With r²SCAN+rVV10 with HSE06 band edges, we obtain for the hexagonal C(0001)/PtS2(0001) interface (remark: this method failed a lab check: a barrier's change between two metals on one substrate) an electron Schottky barrier of 0.252 eV and a hole Schottky barrier of 0.948 eV.